First-principles data

ordered FeAl0.25Ga0.75Ge in No. 107 was studied in DFT (LDA) (remark: doubtful: it includes the strain energy of another functional's geometry), where its energy of mixing ΔE_mix (reference states: FeAlGe and FeGaGe, both in space group P4/nmm) equals 0.140 meV atom⁻¹.